According to LDA, intermetallic HfTiNi$_3$W (R3m) (remark: doubtful: it includes the strain energy of another functional's geometry) has a ΔH$_{mix}$ relative to HfTiNi$_4$ (F$\bar{4}$3m) and HfTiW$_4$ (F$\bar{4}$3m) of 99.53 meV per atom.